formula & space group & case & functional & remark & result \\
\hline
Na$_{2}$Ag$_{3}$Cl$_{5}$ & C2/m, #12 & -1% isotropic strain within the (100) plane & PBEsol & - & volume 20.7 Å3/atom \\
MoN & P6$_{3}$/mmc, #194 & +2.4% uniaxial strain parallel to [0001] & LAK & doubtful: the average over energy may be far from the value at the Fermi level itself, and can even change the other way & DOS within ~0.2 eV of E$_{F}$ 0.357 states/eV per atom \\
Ag$_{3}$AsSe$_{4}$ & I$\bar{4}$2m, #121 & - & PET-OMat-S (machine-learned potential) & - & lowest Γ-point phonon frequency excluding acoustic modes (imaginary reported as negative) 27.45 cm^-1 \\
Ti2SnO6 & C222 & - & PBE+U & doubtful & directionally averaged hole effective mass (harmonic mean) 2.857 m₀ \\
ordered Zr$_{0.5}$Ti$_{0.5}$Si$_{2}$ & F222, #22 & - & PBE & - & maximum first-shell Zr–neighbour separation r$_{max}$ 2.890 Å \\
In2GaAs3 & I-4m2 & -0.8% biaxial strain in the (001) plane & PBE & - & lowest Γ-point phonon frequency excluding acoustic modes (imaginary reported as negative) 49.09 cm^-1 \\
Ga5InN6 & Cm & - & vdW-DF-C09 & - & E$_{f}$ -0.68 eV per atom \\
Mo2NbN3 & P-3m1 & - & PW91 & - & DOS within ~0.2 eV of E$_{F}$ 0.584 states/eV per atom \\